First-principles data

At the DFT-r2SCAN level, tetragonal Cu₅Zn₂Si (space group I4/mmm) shows a g(E_F) of 0.25 per eV per atom.

According to DFT-r2SCAN, Mn3Si5 (space group P-4n2) has a g(E_F) of 0.38 per eV per atom.

According to DFT-r2SCAN, MnRh2Ir8 (space group C2/m) has a g(E_F) of 0.92 per eV per atom.

According to DFT-r2SCAN, orthorhombic YRh₅As₂ (space group Immm) has a g(E_F) of 0.63 per eV per atom.

According to DFT-r2SCAN, SrMg11Al (space group C2/m) has a g(E_F) of 0.40 per eV per atom.

According to DFT-r2SCAN, LaNi2Au3 (space group Imm2) has a g(E_F) of 0.25 per eV per atom.

According to DFT-r2SCAN, hexagonal Y₃GaN₂ (space group P6₃/mmc) has a g(E_F) of 0.33 per eV per atom.

According to r²SCAN+rVV10, SrPdSb3 (space group Pbcm) has a g(E_F) of 0.44 per eV per atom.

According to DFT-r2SCAN, tetragonal Zr₅SbAs₂ (space group I4/mcm) has a g(E_F) of 0.44 per eV per atom.

According to DFT-r2SCAN, rhombohedral RuIrPd₂ (space group R3m) has a g(E_F) of 1.19 per eV per atom.

According to DFT-r2SCAN, tetragonal Y₂IrAgC (space group P4/mmm) has a g(E_F) of 0.29 per eV per atom.

At the r²SCAN+rVV10 level, monoclinic In₇Sn₂Bi₃ (space group P2/m) shows a g(E_F) of 0.44 per eV per atom.

According to DFT-r2SCAN, CoPd5Te (space group P4/mmm) has a g(E_F) of 0.34 per eV per atom.

At the DFT-r2SCAN level, Y6C3Te2 (space group C2/m) shows a g(E_F) of 0.30 per eV per atom.

According to DFT-r2SCAN, rhombohedral Y₈Si₃SeS₄ (space group R3̄m) has a g(E_F) of 0.22 per eV per atom.

At the DFT-r2SCAN level, monoclinic HfZrTiPd₄P₄ (space group Pm) shows a g(E_F) of 0.12 per eV per atom.

At the DFT-r2SCAN level, tetragonal Al₄Si (space group I4/m) shows a g(E_F) of 0.40 per eV per atom.

According to DFT-r2SCAN, tetragonal Ti₄VBi₂ (space group I4/mcm) has a g(E_F) of 0.85 per eV per atom.

According to DFT-r2SCAN, rhombohedral AgGa₃(BO₃)₄ (space group R32) has a g(E_F) of 0.11 per eV per atom.

At the DFT-r2SCAN level, hexagonal Ba₂Mg₆Zn₃ (space group P6̄2m) shows a g(E_F) of 0.94 per eV per atom.

According to DFT-r2SCAN, hexagonal SrRu₂Al₉ (space group P6/mmm) has a g(E_F) of 0.35 per eV per atom.

At the DFT-r2SCAN level, Pd5PtCu6 (space group Cmmm) shows a g(E_F) of 0.67 per eV per atom.

According to r²SCAN+rVV10, monoclinic La₆NSe₃S₂ (space group C2/m) has a g(E_F) of 0.41 per eV per atom.

According to DFT-r2SCAN, Sr2MgNbO6 (space group Fm-3m) has a g(E_F) of 0.32 per eV per atom.